Calculated properties

At the r2SCAN+rVV10 level, Pbcn-phase Hf₀.₇₅Zr₀.₂₅O₂ with Al substituting 6.25% of the cations, compensated by O vacancies at 1.56% of O sites (fully relaxed, single Hf₂₃Zr₇Al₂O₆₃ SQS) shows an average volume per cation of 35.72 Å³. At the r2SCAN+rVV10 level, 3.12 cat.% Mg-doped tetragonal Hf₀.₅Zr₀.₅O₂ (P42/nmc) with 1.56% compensating plus 1.56% uncompensated vacancies on the O sites (fully relaxed, single Zr₁₆Hf₁₅MgO₆₂ SQS) shows an average volume per cation of 33.14 Å³. According to r2SCAN+rVV10, wurtzite AlN alloyed with Y at 33.3% of the cation sites (film orientation (0001), biaxial strain -1%, one Al₃₂Y₁₆N₄₈ SQS, switching path: uniform, via layered hexagonal) has a cell volume per cation at the saddle point of 23.92 Å³, a c/a ratio at the saddle point of 1.520 and a calculated band gap (at the transition state) of 2.28 eV. According to r2SCAN+rVV10, polar orthorhombic (Pca21) HfO2 with Sr on 6.25% of the cation sites and Ta on 12.5% of the cation sites (stress-free, one quasi-random Hf26Ta4Sr2O64 cell, uniform polarization reversal with the polar and spacer layers swapping roles) has a cell volume per cation at the saddle point of 35.53 Å³ and a calculated band gap (at the transition state) of 4.30 eV. At the r2SCAN+rVV10 level, polar o-Hf₀.₅Zr₀.₅O₂ with 3.12% of the cations replaced by Ba and 1.56% of the O sites left vacant as compensation ((001) film biaxially strained by +1%, one Zr₁₆Hf₁₅BaO₆₃ SQS, P reversal in 32 f.u., lowest path found, path unconstrained) shows a cell volume per cation at the saddle point of 34.34 Å³ and a calculated band gap (at the transition state) of 4.44 eV. According to r2SCAN+rVV10, Er-substituted Pbca Hf₀.₅Zr₀.₅O₂ (antipolar orthorhombic), Er/(all cations) = 6.25%, compensating O vacancy site fraction = 1.56% (epitaxially strained to the (111) plane of the polar phase at 0% biaxial strain, in its own lowest-energy orientation, single Hf₁₅Zr₁₅Er₂O₆₃ SQS) has an average volume per cation of 33.65 Å³ and an average in-plane normal stress, (σ1 + σ2)/2, tension positive of 0.5 GPa. According to r2SCAN+rVV10, polar orthorhombic (Pca21) Hf0.5Zr0.5O2 with Se on 6.25% of the anion sites (stress-free, one quasi-random Hf16Zr16O60Se4 cell) has an average volume per cation of 34.98 Å³ and a mean polar shift of the anions from ideal fluorite positions of 0.302 Å. According to r2SCAN+rVV10, wurtzite AlN co-doped with Be (25% of cation sites) and Si (25% of cation sites) (zero external stress, single Al₂₄Be₁₂Si₁₂N₄₈ SQS cell, concerted ferroelectric switching via layered hexagonal geometry) has a cell volume per cation at the saddle point of 18.00 Å³, a c/a ratio at the saddle point of 1.337 and a calculated band gap (at the transition state) of 2.63 eV. According to r2SCAN+rVV10, wurtzite AlN co-doped with Zn (16.7% of cation sites) and Si (16.7% of cation sites) ((0001) film biaxially strained by +2%, one Al₃₂Zn₈Si₈N₄₈ SQS, P reversal in 48 f.u., lowest path found, path unconstrained) has a cell volume per cation at the saddle point of 21.60 Å³, a c/a ratio at the saddle point of 1.581 and a calculated band gap (at the transition state) of 2.81 eV. At the r2SCAN+rVV10 level, polar orthorhombic Hf₀.₅Zr₀.₅O₂ (S.G. 29, Pca21), 1.56% O site vacancies, uncompensated ((111) film biaxially strained by +2%, one Hf₁₆Zr₁₆O₆₃ SQS, P reversal in 32 f.u., lowest path found, path unconstrained) (remark: the saddle is unconfirmed) shows a cell volume per cation at the saddle point of 33.84 Å³ and a calculated band gap (at the transition state) of 1.78 eV. At the r2SCAN+rVV10 level, wurtzite GaN co-doped with Be (8.33% of cation sites) and Sn (8.33% of cation sites) (zero external stress, single Ga₄₀Be₄Sn₄N₄₈ SQS cell, concerted ferroelectric switching via layered hexagonal geometry) shows a cell volume per cation at the saddle point of 22.43 Å³, a c/a ratio at the saddle point of 1.462 and a calculated band gap (at the transition state) of 1.50 eV. At the r2SCAN+rVV10 level, HfO₂:(Ca,W) in the polar Pca2₁ phase, on 6.25% and 6.25% of cation sites respectively (zero pressure, single Hf₂₈Ca₂W₂O₆₄ SQS realization, uniform (no nucleation or domain walls) switching via Pbcm with through-plane O displacement past the cations) shows a cell volume per cation at the saddle point of 32.54 Å³ and a calculated band gap (at the transition state) of 2.83 eV. At the r2SCAN+rVV10 level, polar o-HfO₂ with 6.25% of the cations replaced by In and 1.56% of the O sites left vacant as compensation ((111) film biaxially strained by -2%, one Hf₃₀In₂O₆₃ SQS, P reversal in 32 f.u., lowest path found, path unconstrained) shows a cell volume per cation at the saddle point of 33.05 Å³ and a calculated band gap (at the transition state) of 4.20 eV. According to r2SCAN+rVV10, Ca-substituted Pbca ZrO₂ (antipolar orthorhombic), Ca/(all cations) = 6.25%, compensating O vacancy site fraction = 3.12% (epitaxially strained to the (001) plane of the polar phase at +2% biaxial strain, in its own lowest-energy orientation, single Zr₃₀Ca₂O₆₂ SQS) has an average volume per cation of 34.46 Å³ and an average in-plane normal stress, (σ1 + σ2)/2, tension positive of 4.2 GPa. At the r2SCAN+rVV10 level, ZrO₂:(Ca,Ta) in the polar Pca2₁ phase, on 6.25% and 12.5% of cation sites respectively (zero stress, single Zr₂₆Ta₄Ca₂O₆₄ SQS, lowest-energy unconstrained switching path found, 32 f.u. reversed) shows a cell volume per cation at the saddle point of 33.83 Å³ and a calculated band gap (at the transition state) of 4.17 eV. According to r2SCAN+rVV10, wurtzite GaN co-doped with Zn (37.5% of cation sites) and W (12.5% of cation sites) (zero stress, single Ga₂₄Zn₁₈W₆N₄₈ SQS, lowest-energy unconstrained switching path found, 48 f.u. reversed) has a cell volume per cation at the saddle point of 24.40 Å³ and a c/a ratio at the saddle point of 1.639. According to r2SCAN+rVV10, polar orthorhombic ZrO₂ (Pca2₁) with C on 3.12% of anion sites, charge-compensated by vacancies on 3.12% of O sites (Zr₃₂C₂O₆₀ cell at zero stress, coherent polarization reversal in which polar layers become spacers and vice versa) has a cell volume per cation at the saddle point of 34.24 Å³ and a calculated band gap (at the transition state) of 2.37 eV. According to r2SCAN+rVV10, layered hexagonal AlN alloyed with Li and Ta (4.17% and 4.17% of the cation sublattice, respectively), flat layers imposed (fully relaxed, single Al₄₄Li₂Ta₂N₄₈ SQS) has an average volume per cation of 19.73 Å³ and a lattice constant ratio (c/a) of 1.260. According to r2SCAN+rVV10, rock salt Al0.67Sc0.33N with C on 4.17% of the anion sites and O on 4.17% of the anion sites (fully relaxed, single Al₃₂Sc₁₆C₂N₄₄O₂ SQS) has an average volume per cation of 18.82 Å³. According to r2SCAN+rVV10, Ti-substituted Pca2₁ HfO₂, 6.25% of cation sites (+2% biaxially strained (001) film, disorder represented by a single Hf₃₀Ti₂O₆₄ SQS, concerted polarization flip, polar and spacer layers exchanging roles) has a cell volume per cation at the saddle point of 33.97 Å³ and a calculated band gap (at the transition state) of 3.50 eV. According to r2SCAN+rVV10, polar orthorhombic (Pca21) HfO2 with Tm on 12.5% of the cation sites and compensating vacancies on 3.12% of the O sites (stress-free, one quasi-random Hf28Tm4O62 cell, lowest unconstrained path found for polarization reversal in 32 formula units) (remark: 4f levels left out) has a cell volume per cation at the saddle point of 33.68 Å³ and a calculated band gap (at the transition state) of 4.53 eV. According to r2SCAN+rVV10, Cd-substituted ZnO in the layered hexagonal phase, kept flat, with Cd at 25% cation-site occupancy (+3% biaxial strain relative to the wurtzite phase's (0001) plane, one Zn₃₆Cd₁₂O₄₈ SQS cell) has an average volume per cation of 23.87 Å³, a lattice constant ratio (c/a) of 1.379 and an average in-plane normal stress, (σ1 + σ2)/2, tension positive of -7.3 GPa. According to r2SCAN+rVV10, antipolar orthorhombic Hf₀.₅Zr₀.₅O₂ (Pbca) with 6.25% of the cations replaced by Al and 3.12% of the anions by H (fully relaxed, single Hf₁₅Zr₁₅Al₂O₆₂H₂ SQS) has an average volume per cation of 32.68 Å³. According to r2SCAN+rVV10, wurtzite AlN co-doped with Ga (12.5% of cation sites) and Lu (12.5% of cation sites) (zero stress, single Al₃₆Ga₆Lu₆N₄₈ SQS, lowest-energy unconstrained switching path found, 48 f.u. reversed) has a cell volume per cation at the saddle point of 22.77 Å³, a c/a ratio at the saddle point of 1.616 and a calculated band gap (at the transition state) of 3.45 eV. At the r2SCAN+rVV10 level, orthorhombic antipolar HfO₂ (space group No. 61, Pbca) containing yttrium on 3.12% and vanadium on 3.12% of its cation sites (fully relaxed, single Hf₃₀YVO₆₄ SQS) shows an average volume per cation of 32.86 Å³. At the r2SCAN+rVV10 level, orthorhombic Pca2₁ Hf₀.₅Zr₀.₅O₂ (uniform cation-plane-crossing switching path through Pbcm (oxygen crosses), (101) film, ε_biax = +2%, one quasirandom Hf₁₆Zr₁₆O₆₄ cell) shows a cell volume per cation at the saddle point of 33.82 Å³ and a calculated band gap (at the transition state) of 4.58 eV. According to r2SCAN+rVV10, P42/nmc tetragonal Hf₀.₇₅Zr₀.₂₅O₂ containing 6.25% germanium on the metal sites (fully relaxed, single Hf₂₃Zr₇Ge₂O₆₄ SQS) has an average volume per cation of 33.12 Å³. According to r2SCAN+rVV10, wurtzite ZnO co-doped with Na (4.17% of cation sites) and Al (4.17% of cation sites) (zero external stress, single Zn₄₄Na₂Al₂O₄₈ SQS cell, concerted ferroelectric switching via layered hexagonal geometry) has a cell volume per cation at the saddle point of 22.37 Å³, a c/a ratio at the saddle point of 1.295 and a calculated band gap (at the transition state) of 1.40 eV. At the r2SCAN+rVV10 level, wurtzite GaN alloyed with Lu at 33.3% of the cation sites (film orientation (0001), biaxial strain +1%, one Ga₃₂Lu₁₆N₄₈ SQS, switching path: uniform, via layered hexagonal) shows a cell volume per cation at the saddle point of 24.49 Å³, a c/a ratio at the saddle point of 1.450 and a calculated band gap (at the transition state) of 1.78 eV. According to r2SCAN+rVV10, vacancy-compensated Ce-doped Zn₀.₆₇Mg₀.₃₃O in the layered hexagonal phase, kept flat, with 2.08% Ce and 2.08% vacancies per cation site (fully relaxed, single Zn₃₀Mg₁₆CeO₄₈ SQS) has an average volume per cation of 22.26 Å³ and a lattice constant ratio (c/a) of 1.260. According to r2SCAN+rVV10, polar orthorhombic (Pca21) ZrO2 with In on 6.25% of the cation sites and compensating vacancies on 1.56% of the O sites ((001) film at +2% biaxial strain, one quasi-random Zr30In2O63 cell, uniform polarization reversal through the tetragonal structure) (remark: the tetragonal structure is no minimum here, so the path may pass by others) has a cell volume per cation at the saddle point of 35.05 Å³ and a calculated band gap (at the transition state) of 3.95 eV. At the r2SCAN+rVV10 level, layered hexagonal (held flat) Al0.75Sc0.25N with compensating vacancies on 2.08% of the cation sites and compensating vacancies on 2.08% of the N sites (stress-free, one quasi-random Al35Sc12N47 cell) shows an average volume per cation of 21.24 Å³ and a lattice constant ratio (c/a) of 1.258.